Computed values

We ran DFT (r2SCAN) on tetragonal Au₂AgIn (I4̄m2) and found that its calculated band gap with spin-orbit coupling is 0.00 eV.